First-principles data

Ru2PtAl3 in Cmmm by DFT (r2SCAN) → lattice constant a 4.187 Å, lattice constant b 12.60 Å, lattice constant c 3.064 Å, density 9.822 g/cm³, mean distance to the nearest neighbour 2.569 Å, shortest distance from Al to its first shell of neighbours 2.557 Å
InPdIrSc in I-4m2, no. 119 by DFT (r2SCAN) → lattice constant a 4.387 Å, lattice constant c 7.041 Å, density 11.24 g/cm³, mean distance to the nearest neighbour 2.812 Å
HP1-SiS₂ in P2₁/c, no. 14, +0.8% [010] uniaxial strain by HSE06+D3 → lattice constant a 6.351 Å, lattice constant b 7.958 Å, lattice constant c 5.845 Å, density 2.131 g/cm³, mean distance to the nearest neighbour 2.123 Å, shortest distance from Si to its first shell of neighbours 2.121 Å [lab value: unstrained SiS2 (Ibam): density 2020 kg/m³ (298 K)]
antifluorite Rb₂O by hybrid DFT (HSE06) → lattice constant a 6.785 Å, density 3.976 g/cm³, mean distance to the nearest neighbour 2.938 Å, mean distance from Rb to its 4 nearest neighbours 2.938 Å [lab value: a = 6.742 Å (cubic), density 4 g/cm³]